Relaxed structures from a DFT study of N on Si's site at the C core of the Lomer edge dislocation in SiC (F-43m)

They can include metastable forms and reference structures, such as a clean host or a free molecule. Learned potentials proposed many of the starting structures, and made any amorphous part.

The defect in the dipole's cell (C280NSi279, charge +1), relaxed in r2SCAN:
560
Lattice="15.3561 -15.482 -1.5404 15.3562 15.482 1.5401 0 0 12.3218" pbc="T T T"
Si 15.266 -13.825 0
C 13.831 -12.665 0
C 16.933 -12.731 0
Si 15.737 -9.404 0
Si 18.82 -9.447 0
Si 12.725 -9.326 0
Si 9.728 -9.199 0
C 20.427 -8.357 -0.001
C 14.265 -8.273 0
C 17.305 -8.31 0
C 8.189 -8.192 0
C 11.267 -8.206 0
Si 6.65 -5.158 0
Si 9.726 -5.157 0
Si 12.735 -5.069 0
Si 15.73 -4.99 0
Si 18.819 -4.951 0
Si 21.966 -4.883 0
Si 25.122 -4.883 -0.001
C 8.188 -4.174 0
C 5.178 -4.057 0
C 11.197 -4.056 0
C 14.165 -3.906 0
C 17.216 -3.861 0
C 20.342 -3.79 0
C 26.747 -3.79 0
C 23.546 -3.692 0
Si 7.036 -1.036 0
Si 9.338 -1.036 0
Si 4.172 -0.676 0
Si 12.202 -0.676 0
Si 1.119 -0.583 0.001
Si 15.257 -0.583 0
Si 18.368 -0.518 -0.001
Si 28.73 -0.52 0
Si 21.574 -0.366 0.007
Si 25.56 -0.342 0.037
C 15.052 -14.91 1.541
Si 14.051 -11.576 1.539
Si 17.108 -11.638 1.54
C 18.748 -10.566 1.539
C 15.644 -10.5 1.538
C 12.647 -10.399 1.526
Si 8.189 -7.177 1.54
Si 11.272 -7.182 1.54
Si 14.282 -7.199 1.538
Si 17.321 -7.197 1.539
Si 20.432 -7.208 1.539
Si 23.543 -7.212 1.539
C 6.642 -6.175 1.54
C 9.734 -6.174 1.54
C 12.776 -6.118 1.54
C 15.784 -6.086 1.539
C 18.865 -6.078 1.539
C 21.988 -6.038 1.539
Si 8.188 -3.171 1.54
Si 5.25 -3.014 1.54
Si 11.125 -3.013 1.54
Si 14.043 -2.82 1.54
Si 17.099 -2.759 1.54
Si 20.259 -2.669 1.54
Si 26.838 -2.671 1.54
Si 23.548 -2.544 1.539
C 6.771 -2.046 1.54
C 9.604 -2.046 1.54
C 3.927 -1.758 1.54
C 12.449 -1.758 1.54
C 15.47 -1.671 1.54
C 18.568 -1.612 1.54
C 28.527 -1.613 1.54
C 21.788 -1.48 1.539
C 25.323 -1.476 1.54
Si 6.224 1.435 1.54
Si 10.146 1.435 1.54
Si 3.026 1.595 1.54
Si 13.337 1.596 1.54
Si 16.436 1.658 1.54
Si 19.47 1.75 1.54
Si 27.557 1.727 1.54
Si 22.309 2.067 1.539
N 24.803 2.232 1.548
C 8.185 2.409 1.54
C 4.764 2.654 1.54
C 11.602 2.654 1.54
C 14.778 2.754 1.54
C 17.845 2.822 1.54
C 26.169 2.94 1.543
C 20.761 3.03 1.539
C 23.712 3.197 1.541
Si 6.619 5.941 1.54
Si 9.753 5.942 1.54
Si 12.907 6.036 1.54
Si 15.99 6.081 1.54
Si 19.002 6.158 1.54
Si 22.013 6.272 1.54
C 8.186 7.108 1.54
C 11.301 7.127 1.54
C 14.422 7.174 1.54
C 17.463 7.212 1.54
C 20.471 7.267 1.54
Si 18.999 10.41 1.54
Si 12.912 10.531 1.54
Si 16.001 10.491 1.54
C 14.516 11.62 1.54
C 17.567 11.574 1.54
Si 25.561 -0.339 3.041
C 24.364 1.122 3.03
Si 15.311 -13.824 3.082
C 13.909 -12.659 3.081
C 16.961 -12.729 3.081
Si 15.74 -9.403 3.078
Si 18.822 -9.447 3.079
Si 12.726 -9.329 3.075
Si 9.729 -9.202 3.084
C 20.428 -8.356 3.079
C 14.266 -8.275 3.075
C 17.307 -8.31 3.079
C 8.189 -8.197 3.078
C 11.268 -8.208 3.078
Si 6.649 -5.159 3.08
Si 9.726 -5.158 3.081
Si 12.735 -5.07 3.08
Si 15.731 -4.991 3.079
Si 18.82 -4.951 3.079
Si 21.966 -4.883 3.079
Si 25.122 -4.883 3.08
C 8.188 -4.175 3.08
C 5.178 -4.058 3.08
C 11.197 -4.057 3.08
C 14.166 -3.906 3.08
C 17.216 -3.862 3.079
C 20.342 -3.79 3.079
C 26.747 -3.789 3.079
C 23.546 -3.692 3.079
Si 7.036 -1.036 3.08
Si 9.338 -1.037 3.081
Si 4.172 -0.677 3.08
Si 12.202 -0.676 3.08
Si 1.119 -0.584 3.079
Si 15.258 -0.583 3.08
Si 18.368 -0.518 3.081
Si 28.731 -0.52 3.08
Si 21.577 -0.366 3.072
C 5.891 0.377 3.08
C 10.482 0.377 3.08
C 2.789 0.513 3.08
C 13.584 0.514 3.08
C 16.679 0.573 3.08
C 19.789 0.668 3.081
C 27.309 0.661 3.084
C 22.799 1.08 3.072
Si 8.186 3.575 3.08
Si 4.899 3.758 3.08
Si 11.472 3.759 3.08
Si 14.615 3.847 3.08
Si 17.668 3.912 3.08
Si 20.622 4.088 3.079
Si 26.441 4.079 3.083
Si 23.574 4.266 3.086
C 6.591 4.78 3.08
C 9.78 4.781 3.08
C 12.977 4.919 3.08
C 16.078 4.987 3.079
C 19.07 5.097 3.076
C 22.04 5.238 3.059
C 25.071 5.273 3.08
Si 11.298 8.275 3.08
Si 14.409 8.286 3.08
Si 17.448 8.283 3.079
Si 20.464 8.294 3.078
C 9.743 9.445 3.08
C 12.865 9.406 3.08
C 15.947 9.397 3.08
C 18.958 9.36 3.079
Si 14.637 12.72 3.08
Si 17.69 12.66 3.08
C 16.264 13.811 3.08
C 15.064 -14.909 4.621
Si 14.073 -11.567 4.621
Si 17.121 -11.635 4.621
C 18.756 -10.563 4.62
C 15.66 -10.493 4.62
C 12.677 -10.376 4.621
Si 8.187 -7.181 4.62
Si 11.273 -7.184 4.62
Si 14.283 -7.2 4.618
Si 17.322 -7.196 4.619
Si 20.433 -7.207 4.62
Si 23.543 -7.211 4.62
C 6.641 -6.178 4.619
C 9.734 -6.177 4.62
C 12.777 -6.119 4.619
C 15.785 -6.087 4.618
C 18.866 -6.077 4.619
C 21.988 -6.037 4.62
Si 8.187 -3.172 4.621
Si 5.25 -3.015 4.62
Si 11.125 -3.014 4.621
Si 14.042 -2.821 4.62
Si 17.096 -2.76 4.62
Si 20.256 -2.666 4.618
Si 26.828 -2.657 4.611
Si 23.542 -2.533 4.616
C 6.771 -2.047 4.62
C 9.604 -2.047 4.621
C 3.927 -1.759 4.62
C 12.448 -1.758 4.62
C 15.468 -1.671 4.62
C 18.563 -1.613 4.62
C 28.526 -1.611 4.619
C 21.778 -1.471 4.616
C 25.303 -1.447 4.6
Si 6.231 1.435 4.62
Si 10.144 1.435 4.62
Si 3.043 1.596 4.621
Si 13.332 1.597 4.62
Si 16.423 1.659 4.621
Si 19.445 1.754 4.623
Si 27.649 1.752 4.625
Si 22.263 2.092 4.626
Si 24.843 2.107 4.624
C 8.186 2.408 4.62
C 4.774 2.654 4.62
C 11.599 2.654 4.62
C 14.769 2.755 4.62
C 17.824 2.825 4.62
C 20.709 3.044 4.62
C 26.391 3.048 4.627
C 23.55 3.326 4.63
Si 6.62 5.942 4.62
Si 9.753 5.942 4.62
Si 12.906 6.037 4.62
Si 15.988 6.082 4.62
Si 19 6.157 4.618
Si 22.015 6.262 4.612
C 8.187 7.108 4.62
C 11.301 7.127 4.62
C 14.421 7.175 4.62
C 17.462 7.212 4.618
C 20.472 7.262 4.612
Si 18.999 10.409 4.619
Si 12.912 10.531 4.62
Si 16.001 10.49 4.62
C 14.516 11.62 4.62
C 17.567 11.573 4.62
C 24.352 1.062 6.147
Si 15.314 -13.823 6.161
C 13.913 -12.656 6.161
C 16.965 -12.728 6.161
Si 15.746 -9.399 6.161
Si 18.826 -9.445 6.161
Si 12.739 -9.318 6.161
Si 9.732 -9.201 6.161
C 20.43 -8.355 6.161
C 14.276 -8.266 6.161
C 17.312 -8.307 6.161
C 8.188 -8.196 6.161
C 11.272 -8.206 6.161
Si 6.649 -5.161 6.161
Si 9.726 -5.16 6.161
Si 12.735 -5.071 6.161
Si 15.729 -4.992 6.16
Si 18.819 -4.95 6.16
Si 21.965 -4.881 6.159
Si 25.12 -4.879 6.159
C 8.187 -4.177 6.161
C 5.178 -4.06 6.16
C 11.197 -4.059 6.16
C 14.165 -3.907 6.16
C 17.214 -3.863 6.16
C 20.341 -3.789 6.158
C 26.742 -3.781 6.155
C 23.544 -3.688 6.158
Si 7.037 -1.038 6.161
Si 9.338 -1.037 6.161
Si 4.176 -0.678 6.161
Si 12.199 -0.677 6.161
Si 1.125 -0.585 6.161
Si 15.251 -0.584 6.161
Si 18.354 -0.518 6.161
Si 28.733 -0.518 6.161
Si 21.546 -0.366 6.161
Si 25.538 -0.365 6.156
C 5.894 0.377 6.161
C 10.48 0.377 6.161
C 2.795 0.513 6.161
C 13.579 0.514 6.161
C 16.668 0.574 6.161
C 19.764 0.67 6.161
C 27.323 0.67 6.161
C 22.726 1.067 6.159
Si 8.187 3.575 6.16
Si 4.905 3.759 6.161
Si 11.47 3.76 6.161
Si 14.61 3.848 6.16
Si 17.659 3.915 6.161
Si 20.61 4.099 6.162
Si 26.482 4.104 6.167
Si 23.547 4.294 6.169
C 6.594 4.781 6.161
C 9.779 4.781 6.161
C 12.974 4.92 6.161
C 16.071 4.99 6.16
C 19.057 5.105 6.16
C 22.016 5.267 6.16
C 25.077 5.271 6.162
Si 11.297 8.276 6.16
Si 14.408 8.287 6.16
Si 17.447 8.283 6.159
Si 20.464 8.29 6.157
C 9.743 9.446 6.16
C 12.864 9.407 6.16
C 15.946 9.397 6.16
C 18.958 9.358 6.158
Si 14.635 12.721 6.16
Si 17.69 12.659 6.16
C 16.264 13.81 6.16
C 15.063 -14.909 7.7
Si 14.073 -11.567 7.7
Si 17.121 -11.635 7.701
C 18.756 -10.563 7.701
C 15.66 -10.493 7.701
C 12.676 -10.377 7.701
Si 8.187 -7.181 7.702
Si 11.273 -7.184 7.702
Si 14.283 -7.2 7.704
Si 17.322 -7.196 7.702
Si 20.433 -7.206 7.701
Si 23.543 -7.209 7.701
C 6.641 -6.178 7.702
C 9.734 -6.177 7.702
C 12.777 -6.119 7.702
C 15.785 -6.086 7.703
C 18.866 -6.076 7.701
C 21.988 -6.035 7.701
Si 8.187 -3.172 7.7
Si 5.251 -3.016 7.701
Si 11.124 -3.015 7.7
Si 14.041 -2.822 7.701
Si 17.094 -2.761 7.701
Si 20.254 -2.668 7.701
Si 26.83 -2.665 7.7
Si 23.542 -2.538 7.7
C 6.771 -2.048 7.7
C 9.604 -2.047 7.7
C 3.928 -1.759 7.701
C 12.446 -1.758 7.701
C 15.466 -1.671 7.701
C 18.559 -1.613 7.701
C 28.527 -1.613 7.701
C 21.771 -1.479 7.7
C 25.314 -1.476 7.7
Si 6.233 1.435 7.701
Si 10.142 1.435 7.701
Si 3.046 1.596 7.701
Si 13.329 1.597 7.701
Si 16.418 1.66 7.701
Si 19.437 1.756 7.7
Si 27.651 1.756 7.701
Si 22.253 2.087 7.7
Si 24.833 2.088 7.7
C 8.187 2.408 7.701
C 4.777 2.654 7.701
C 11.598 2.654 7.701
C 14.766 2.755 7.701
C 17.818 2.827 7.701
C 20.702 3.046 7.7
C 26.386 3.045 7.701
C 23.545 3.32 7.7
Si 6.621 5.943 7.701
Si 9.753 5.943 7.701
Si 12.904 6.038 7.701
Si 15.985 6.083 7.701
Si 18.995 6.161 7.701
Si 22.003 6.277 7.701
C 8.187 7.109 7.701
C 11.3 7.128 7.701
C 14.419 7.177 7.701
C 17.457 7.215 7.701
C 20.463 7.272 7.701
Si 19 10.406 7.701
Si 12.909 10.536 7.698
Si 16.001 10.49 7.7
C 14.516 11.621 7.7
C 17.568 11.572 7.7
Si 15.31 -13.824 9.24
C 13.908 -12.659 9.24
C 16.961 -12.729 9.24
Si 15.74 -9.403 9.243
Si 18.822 -9.446 9.242
Si 12.725 -9.329 9.247
Si 9.729 -9.202 9.238
C 20.428 -8.356 9.241
C 14.266 -8.275 9.247
C 17.307 -8.309 9.242
C 8.189 -8.197 9.244
C 11.268 -8.208 9.243
Si 6.649 -5.159 9.241
Si 9.726 -5.158 9.241
Si 12.735 -5.07 9.242
Si 15.73 -4.991 9.242
Si 18.819 -4.95 9.242
Si 21.965 -4.881 9.242
Si 25.12 -4.879 9.242
C 8.187 -4.175 9.241
C 5.178 -4.058 9.241
C 11.197 -4.057 9.241
C 14.165 -3.906 9.241
C 17.215 -3.862 9.242
C 20.341 -3.789 9.243
C 26.742 -3.782 9.245
C 23.544 -3.688 9.243
Si 7.037 -1.038 9.241
Si 9.338 -1.038 9.241
Si 4.176 -0.678 9.241
Si 12.199 -0.677 9.241
Si 1.125 -0.585 9.241
Si 15.251 -0.584 9.241
Si 18.354 -0.518 9.24
Si 28.733 -0.518 9.24
Si 21.545 -0.365 9.24
Si 25.538 -0.365 9.244
C 5.894 0.377 9.241
C 10.48 0.377 9.241
C 2.795 0.513 9.241
C 13.579 0.514 9.241
C 16.668 0.574 9.241
C 19.764 0.67 9.24
C 27.323 0.67 9.24
C 22.725 1.067 9.24
Si 8.187 3.575 9.241
Si 4.905 3.759 9.241
Si 11.47 3.76 9.241
Si 14.61 3.848 9.241
Si 17.659 3.915 9.241
Si 20.61 4.1 9.239
Si 26.481 4.103 9.236
Si 23.547 4.294 9.233
C 6.594 4.781 9.241
C 9.779 4.781 9.241
C 12.974 4.92 9.241
C 16.071 4.99 9.241
C 19.057 5.105 9.241
C 22.016 5.267 9.242
C 25.076 5.271 9.24
Si 11.296 8.278 9.241
Si 14.406 8.289 9.241
Si 17.447 8.283 9.242
Si 20.464 8.29 9.245
C 9.742 9.449 9.241
C 12.862 9.411 9.241
C 15.945 9.397 9.242
C 18.958 9.358 9.244
Si 14.636 12.721 9.241
Si 17.691 12.658 9.241
C 16.266 13.809 9.241
C 24.352 1.061 9.252
C 15.051 -14.91 10.781
Si 14.051 -11.577 10.783
Si 17.108 -11.638 10.782
C 18.748 -10.566 10.782
C 15.644 -10.5 10.783
C 12.646 -10.401 10.797
Si 8.188 -7.178 10.782
Si 11.272 -7.182 10.782
Si 14.282 -7.199 10.783
Si 17.321 -7.196 10.782
Si 20.432 -7.208 10.781
Si 23.543 -7.211 10.781
C 6.642 -6.175 10.782
C 9.734 -6.174 10.781
C 12.776 -6.118 10.782
C 15.784 -6.086 10.782
C 18.865 -6.077 10.782
C 21.987 -6.037 10.781
Si 8.188 -3.171 10.781
Si 5.25 -3.014 10.782
Si 11.125 -3.014 10.781
Si 14.042 -2.821 10.782
Si 17.096 -2.76 10.782
Si 20.255 -2.666 10.783
Si 26.829 -2.658 10.789
Si 23.542 -2.534 10.784
C 6.771 -2.046 10.782
C 9.604 -2.046 10.781
C 3.927 -1.758 10.782
C 12.448 -1.758 10.781
C 15.468 -1.671 10.781
C 18.563 -1.612 10.781
C 28.525 -1.611 10.782
C 21.778 -1.471 10.785
C 25.303 -1.449 10.8
Si 6.231 1.435 10.781
Si 10.144 1.435 10.781
Si 3.043 1.596 10.781
Si 13.332 1.596 10.781
Si 16.422 1.659 10.781
Si 19.444 1.754 10.778
Si 27.649 1.751 10.777
Si 22.261 2.092 10.773
Si 24.841 2.105 10.776
C 8.186 2.408 10.781
C 4.774 2.653 10.781
C 11.599 2.654 10.781
C 14.769 2.755 10.781
C 17.824 2.825 10.781
C 20.708 3.044 10.781
C 26.39 3.047 10.775
C 23.549 3.325 10.771
Si 6.619 5.942 10.782
Si 9.753 5.943 10.781
Si 12.906 6.037 10.781
Si 15.988 6.082 10.782
Si 19 6.157 10.784
Si 22.015 6.262 10.789
C 8.186 7.109 10.781
C 11.3 7.128 10.781
C 14.421 7.176 10.781
C 17.461 7.212 10.783
C 20.473 7.261 10.789
Si 18.998 10.409 10.782
Si 12.909 10.536 10.784
Si 16.001 10.491 10.782
C 14.516 11.621 10.782
C 17.567 11.574 10.782
C 5.891 0.377 12.321
C 10.482 0.377 12.322
C 2.788 0.513 12.321
C 13.584 0.514 12.321
C 16.678 0.574 12.321
C 19.789 0.668 12.32
C 27.307 0.661 12.318
C 22.797 1.078 12.325
Si 8.186 3.575 12.322
Si 4.899 3.758 12.322
Si 11.471 3.759 12.321
Si 14.615 3.847 12.321
Si 17.668 3.912 12.321
Si 20.622 4.088 12.322
Si 26.439 4.076 12.321
Si 23.575 4.264 12.317
C 6.591 4.78 12.322
C 9.78 4.781 12.321
C 12.977 4.919 12.321
C 16.077 4.988 12.322
C 19.07 5.097 12.325
C 22.041 5.236 12.343
C 25.071 5.272 12.322
Si 11.297 8.275 12.321
Si 14.408 8.287 12.321
Si 17.448 8.283 12.322
Si 20.464 8.294 12.323
C 9.743 9.446 12.321
C 12.865 9.407 12.321
C 15.946 9.397 12.322
C 18.958 9.36 12.322
Si 14.635 12.722 12.322
Si 17.69 12.66 12.322
C 16.263 13.811 12.322
C 24.355 1.11 12.358
